When a gain peak (mostly the rock of CH3 bonded to N; the lower in wavenumber of 2 such) in the infrared difference spectrum (after less before, reacting groups only, field normal to the surface, 20 cm-1 line width) of the step Si-H* + Hf(NEtMe)4 → Si-NEtMe* + HfH(NEtMe)3 on Si(100)-(2×1), with one H on each dimer atom (1.2 nm² cell) is calculated with r2SCAN+rVV10 (remark: not checked against measurements; the product may have lower forms), the infrared intensity gained (per cell, as that of one line of the same height) is 1.9 km/mol.
We ran HSE06 on r2SCAN geometries on a Ga atom (bonded to 4 O at 1.75 to 1.91 Å) in amorphous Ga-Zn oxide (Ga:Zn = 5:1) (defect-free, quenched sample 5) (remark: such values missed their lab check; a learned potential made the glass) and found that its quadrupole coupling C_Q of ⁷¹Ga is -25.6 MHz.
When the reaction NH3(g) → NH2* + H* (dissociative adsorption; NH2 goes to the Sc atom and H to the N atom) at two bonded surface atoms (bare Sc and bare N) on clean GaN(10-10) (1.32 nm² cell) is calculated with r2SCAN+rVV10 (remark: this method missed its lab check on barriers), the activation barrier (from the adsorbed state) is 0.75 eV, the transition-state energy (relative to the separated reactants) is -0.83 eV and the reverse barrier is 1.00 eV.
We ran LAK on r2SCAN geometries on an O atom (bonded to 1 In and 2 Ga; 2.92 Å from the defect) at an O vacancy holding two H (charge 0; as two H on metals; the missing O was bonded to 1 In and 2 Ga; nearest metals Ga at 2.0 Å, Ga at 2.2 Å, In at 2.3 Å, Ga at 2.8 Å and Ga at 3.5 Å) in amorphous oxide of In and Ga in the atomic ratio 1:2 (remark: such values missed their lab check; a learned potential made the glass) and found that its quadrupole coupling C_Q of ¹⁷O is 5.13 MHz.
When the reaction Si-O + CH3OH → Si-OCH3 + H-O of one molecule with one Si-O bond in BPSG dielectric containing three boron and two phosphorus atoms per 14 silicon atoms (represented by Si28B6P4O75) (at one 1.63 Å bond picked for a low transition state, with the attacked Si bonded to 4 O, and the leaving O to 1 P and 1 Si at an angle of 151° to the bond, in the product) is calculated with r2SCAN+rVV10 (remark: the glass is a bond-switching model), the Bader charge of the attacked Si is 3.26 e, the Bader charge of the leaving O is -1.47 e, the Bader charge of the molecule's O is -1.39 e and the Bader charge of the transferred H is 0.70 e.
When TiO2 in the rutile structure with Y on 1 of the Ti sites and Cl on 1 of the O sites in 16 formula units (lowest-energy configuration found, relaxed to zero stress, space group Cm) is calculated with r2SCAN+rVV10 (remark: not checked against measurements; the rutile cell can't hold a distortion that may lower it), the mean bond length of Ti is 1.938 Å, the shortest bond of Ti is 1.781 Å, the effective coordination number of Ti is 5.4, the largest displacement of Ti from its ideal site is 0.45 Å, the mean bond length of Y is 2.207 Å and the shortest bond of Y is 2.183 Å.
When the ligand transfer F* + SiF2Cl2 → Cl* + SiF3Cl, which hands Cl to a top Si atom (originally bonded to 3 O and 1 F) on α-cristobalite SiO2(101), θ(F) = 4.9 nm⁻² (A = 1.63 nm² per surface cell) is calculated with transition-state theory on ωB97M-V//r2SCAN+rVV10 with a CCSD(T) cluster correction (remark: r2SCAN+rVV10 missed its lab check on barriers), the log10 of the rate of crossing the barrier in s⁻¹ (from the gas at 1 Torr, per free site, 150 °C) is -22.3, the log10 of the rate of crossing the barrier in s⁻¹ (from the gas at 1 Torr, per free site, 250 °C) is -18.0, the log10 of the rate of crossing the barrier in s⁻¹ (from the gas at 1 Torr, per free site, 350 °C) is -15.0, the log10 of the rate constant of crossing the barrier in s⁻¹ (from the adsorbed state, 150 °C) is -14.5, the log10 of the rate constant of crossing the barrier in s⁻¹ (from the adsorbed state, 250 °C) is -9.6 and the log10 of the rate constant of crossing the barrier in s⁻¹ (from the adsorbed state, 350 °C) is -6.2.
We ran PBEsol ΔSCF on r2SCAN+rVV10 geometries on a surface Hf atom (bonded to 6 O, and to Cl of the adsorbate; 1.2 Å below the adsorbate-free surface's top heavy atom) beside intact adsorbed TaCl5 on clean m-HfO2(001) (adsorbed at an areal density of 0.95/nm²) (remark: its lab check passed, but had no case like this; the surface is metastable, as it has a lower form; its calibration, in a metal, may not carry over; at best metastable, as a reacted form is lower; less sure for a transition metal in a compound) and found that its core-level Hf 4f7/2 binding energy (from the vacuum level of the adsorbate-free surface, calibrated to one measured line) is 22.04 eV.
We ran r2SCAN ΔSCF on r2SCAN+rVV10 geometries on a C atom (bonded to 3 H and N; one of 4 alike) of intact adsorbed Hf(NEtMe)4 on pristine TiN(100) (adsorbed at an areal density of 0.56/nm²) (remark: not checked against measurements; the hole is probably overscreened in this small cell) and found that its core-level C 1s binding-energy shift (relative to C bonded to 3 H and N in gaseous Hf(NEtMe)4, a mean over 4 such atoms, after adding the adsorbate-free surface's work function) is -1.52 eV and its final-state (screening) part of the C 1s shift (relative to C bonded to 3 H and N in gaseous Hf(NEtMe)4, a mean over 4 such atoms, after adding the adsorbate-free surface's work function) is -1.84 eV.
When a Zn atom (bonded to 4 O; 3.87 Å from the defect) at an O vacancy (charge 0; the missing O was bonded to 2 Ga and 1 Zn; nearest metals Ga at 1.5 Å, Ga at 1.7 Å, Zn at 2.5 Å, Ga at 3.5 Å and Ga at 3.8 Å) in amorphous oxide of Ga and Zn in the atomic ratio 1:1 is calculated with HSE06 on r2SCAN geometries (remark: such values missed their lab check; a learned potential made the glass), the quadrupole coupling C_Q of ⁶⁷Zn is 26.3 MHz.
When MgZnO2 (Pmc21) with Mo on 6.25% of the Mg sites (1.3×10²¹ cm⁻³) (ordered alloy, periodic array of neutral dopants, at the undoped r2SCAN lattice, site symmetry 1, no spin-orbit coupling) is calculated with HSE06 on r2SCAN geometries (remark: not checked against measurements; another form is close in energy, and other methods may prefer it; unreliable, as the coarse k-mesh may polarize the carriers falsely), the magnetic moment per dopant is 3.02 μB, the magnetic moment on Mo is 2.41 μB and the magnetic moment on Mo's neighbors is 0.19 μB.
When the reaction Zr-O + CH3OH → Zr-OCH3 + H-O of one molecule with one Zr-O bond in vitreous ZrO2 (for one representative 2.05 Å Zr–O bond, attacked Zr coordinated by 6 O, leaving O by 3 Zr, at 99° and 125° to the breaking bond) is calculated with PBE0-D3(BJ) on r2SCAN+rVV10 geometries (remark: a learned potential made the glass; the molecule splits at another bond first), the computed gap of the cell at Γ (in the product) is 5.82 eV.